{"compound": "Fe2Pd9Zn", "space_group": "P4/mmm", "method": "r²SCAN", "formation energy [eV per atom]": -0.21}
{"compound": "C15H12ClF2N3O3", "space_group": "P-1", "method": "r²SCAN+rVV10", "field gradient Vzz (Cl) [×10²¹ V/m²]": 36.3, "field gradient's asymmetry (Cl)": 0.03, "quadrupole coupling size (Cl) [MHz]": 71.8, "highest NQR line (Cl) [MHz]": 35.9}
{"compound": "HfZr3Ag2", "space_group": "P4mm", "method": "r²SCAN", "permittivity at 633 nm (ε1)": 1.3, "permittivity at 633 nm (ε2)": 25}
{"compound": "AcScMoO6", "space_group": "P312", "method": "r²SCAN", "hole mass (in the ab plane) [m_e]": 1.2, "hole mass (along c) [m_e]": 1.4}